Si(100)-(2×1), with one OH and one H on each dimer, and every OH on the same side of the row, Cl atom (in Cl2MoO2; bonded to Mo; accepting an H bond from O; one of 2 alike) of reacted MoO2Cl2 (inserted into a surface Si-Si bond), coverage 0.85 per nm² by r2SCAN ΔSCF on r2SCAN+rVV10 geometries (remark: not checked against measurements; other products may be lower) -> initial-state part of the Cl 2p3/2 shift (relative to Cl bonded to Mo in gaseous MoO2Cl2) -1.33 eV